First-principles data

According to rev-vdW-DF2, Ru(acac)2(CO)2 adsorbed on Ru(0001) precovered with 7.5 H per nm² (1.59 nm² cell, acac: acetylacetonate) has a nearest-neighbor distance from adsorbate Ru to surface Ru of 2.97 Å, a minimum bond length from adsorbed-species carbon to surface ruthenium of 1.93 Å, a minimum bond length from adsorbed-species oxygen to surface ruthenium of 2.06 Å, a longest intra-adsorbate C-C bond length of 1.52 Å, a r_max(Ru–O), adsorbate-internal bonds of 2.15 Å and a r_max(C–O), adsorbate-internal bonds of 1.41 Å.